We ran LDA on a neutral As-site vacancy in trigonal ordered Ga0.5In0.5As0.5Sb0.5 (P3m1) (relative to the pure elements, supercell of 36 atoms) (remark: doubtful) and found that its formation energy is 2.23 eV.
We ran PET-MAD-S 1.6 (machine-learned potential) on orthorhombic ZnHg2Te3 (Imm2) and found that its bulk modulus is 42 GPa.
We ran vdW-DF-cx on the (11-20) surface of ZrTiCS (R3m) (8.4 Å film) and found that its work function is 3.21 eV.
We ran PBE+D3(BJ) on a 2D sheet of monoclinic Ta2GaBiSe8 (P2) (1-layer) and found that its electron affinity is 5.19 eV.
We ran PW91 on orthorhombic tritantalum pentanitride(001) surface (slab thickness = 5.2 Å) and found that its calculated smallest direct gap is 0.776 eV.
We ran PET-OMat-S (machine-learned potential) on Se substituting for C in trigonal Mo3TiC2N2 (P-3m1) (substituted fraction x = 1/8) and found that its substitution energy is 2.54 eV.
When the (110) surface of Sb4Se3Te3 (P-1) (14.0 Å film) is calculated with HSE, the calculated smallest direct gap is 0.770 eV.
We ran GGA-PBE on Zn substituting for Al (next to 6 Al and 8 Ru) in tetragonal Al5Cu3Ru2 (P4/mmm) (substituted fraction x = 1/20) and found that its lattice constant a is 3.062 Å, its lattice constant c is 14.40 Å, its mean distance from the doped site to its 14 nearest neighbours is 2.788 Å and its change in volume per atom is 0.154 %.
When a neutral W-on-Se antisite defect in a sheet of WSeTe (relative to the pure elements, supercell of 36 atoms) is calculated with MACE-MPA-0 (machine-learned potential), the formation energy is 4.29 eV.
We ran GGA-PBEsol on a neutral Cr-site vacancy in hexagonal Nb3CrS6 (P6322) (relative to the pure elements, supercell of 40 atoms) and found that its formation energy is 1.44 eV.
When Cu substituting for Pt in orthorhombic PdPtSi2 (Pmc21) (substituted fraction x = 1/8) is calculated with GGA-PBEsol, the substitution energy is 1.49 eV.
When Pb substituting for Ti (site 2 of 4) in monoclinic Ti6CN5 (P2/m) (substituted fraction x = 1/12) is calculated with GGA-PBE, the substitution energy is 9.00 eV.